Calculated properties

| crystal | symmetry | system | method | remark | result |
|---|---|---|---|---|---|
| zinc-blende TeZn | - | antimony substituting for zinc (SbZn), net spin moment: 0 μB for charge +1, 1 μB for charge 0 | HSE | - | offset ΔQ of the potential energy curve minima for charge states +1 and 0 11.43 amu^½ Å; ΔR<sub>max</sub> between charge states +1 and 0 0.86 Å |
| α-quartz SiO2 | P3221 | Al on Si's site next to Sn on Si's site, net spin 2 μB at charge +1 and 1 μB at charge 0, in a metastable form at charge 0 | DD-r²SCAN | - | offset ΔQ of the potential energy curve minima for charge states +1 and 0 3.42 amu^½ Å; ΔR<sub>max</sub> between charge states +1 and 0 0.22 Å |
| cubic diamond (C) | - | silicon–vacancy pair (SiC–VC), net spin moment: 2 μB for charge 0, 1 μB for charge -1 | HISS | - | offset ΔQ of the potential energy curve minima for charge states 0 and -1 0.81 amu^½ Å; ΔR<sub>max</sub> between charge states 0 and -1 0.13 Å |
| A-type La<sub>2</sub>O<sub>3</sub> | - | oxygen self-interstitial (O<sub>i</sub>), net spin moment: 1 μB for charge -1, 0 μB for charge -2 | DD-r²SCAN | one charge is never the lowest (negative U) | offset ΔQ of the potential energy curve minima for charge states -1 and -2 3.98 amu^½ Å; ΔR<sub>max</sub> between charge states -1 and -2 0.19 Å |
| sinoite (N<sub>2</sub>OSi<sub>2</sub>) | - | carbon substituting for nitrogen (CN), net spin moment: 0 μB for charge +1, 1 μB for charge 0 | HISS | - | offset ΔQ of the potential energy curve minima for charge states +1 and 0 1.22 amu^½ Å; ΔR<sub>max</sub> between charge states +1 and 0 0.15 Å |
| 4H-CSi | - | silicon on the carbon site complexed with a carbon-site vacancy (SiC–VC), kk configuration on C sites, total magnetic moment 1 μ_B for q = -1 and 0 μ_B for q = -2 | r²SCAN | the same atoms are lower as another defect; it has rearranged away from the named sites | offset ΔQ of the potential energy curve minima for charge states -1 and -2 6.63 amu^½ Å; ΔR<sub>max</sub> between charge states -1 and -2 1.12 Å |
| wurtzite AlN | P63mc | Si on Al's site next to a vacancy of N, net spin 1 μB at charge +1 and 0 μB at charge 0 | HISS | - | offset ΔQ of the potential energy curve minima for charge states +1 and 0 1.40 amu^½ Å; ΔR<sub>max</sub> between charge states +1 and 0 0.12 Å |
| an O vacancy near the interface of amorphous Al2O3 on bixbyite In2O3(001) | - | 4.0 Å into the amorphous Al2O3 from interface 1, at a site bonded to 3 Al | HSE | one site in one model; one charge is only metastable; includes a wider rearrangement of the stack; not converged with the cell's size; a lower structure may be missing; this method missed its lab check; includes rebonding | total mass-weighted displacement, +2/0 19.5 amu^½ Å |
| N-on-O substitutional defect near the amorphous Al<sub>2</sub>O<sub>3</sub>/amorphous InGaZnO<sub>4</sub> heterointerface | - | 2-coordinated site (all Al) in amorphous Al<sub>2</sub>O<sub>3</sub>, 2.6 Å away from interface 2 | HSE | one site in one model; includes a wider rearrangement of the stack; not converged with the cell's size; an unsure charge correction; its depth differs with its charge; this method missed its lab check; includes rebonding | total mass-weighted displacement, +4/+1 27.9 amu^½ Å |
| interstitial O near the SiO<sub>2</sub>/Si<sub>0.5</sub>Ge<sub>0.5</sub>(001) interface, with the Si<sub>0.5</sub>Ge<sub>0.5</sub> strained to Si | - | located 3.7 Å inside the amorphous SiO<sub>2</sub> layer from interface 2, coordinated by 1 O + 1 Si at charge 0 and by 2 Si at charge -2 | HSE | one site in one model; one charge is only metastable; not converged with the cell's size; its depth differs with its charge; this method missed its lab check; includes rebonding | total mass-weighted displacement, -1/-2 12.3 amu^½ Å |
| bixbyite In<sub>2</sub>O<sub>3</sub> | - | nitrogen substituting for oxygen complexed with an oxygen-site vacancy (NO–VO), overall spin moment 1 μB when the defect charge is +2, 0 μB when it is +1, metastable arrangement when it is +2 | DD-r²SCAN | one charge is never the lowest (negative U) | offset ΔQ of the potential energy curve minima for charge states +2 and +1 3.54 amu^½ Å; ΔR<sub>max</sub> between charge states +2 and +1 0.32 Å |
| an O vacancy near the interface of orthorhombic HfO2(100) on amorphous SiO2 | - | 1.9 Å into the amorphous SiO2 from interface 1, at a site bonded to 2 Si | HSE | one site in one model; the defect moves or rebonds away from this site; not converged with the cell's size; this method missed its lab check; includes rebonding | total mass-weighted displacement, +2/0 27.4 amu^½ Å |